DFT results

At the WC level, Sr3CaSn2O8 [Amm2] (remark: doubtful: it includes the strain energy of another functional's geometry) shows a Sr2SnO4–Ca2SnO4 mixing energy (I4/mmm endmembers as reference) of 6.474 meV atom⁻¹.

According to DFT (r2SCAN), ordered Sr0.5Ca1.5SnO4 [Amm2, No. 38] (remark: doubtful: the cell and its end members may not have kept one structure) has a Sr2SnO4–Ca2SnO4 mixing energy (I4/mmm endmembers as reference) of 7.183 meV atom⁻¹.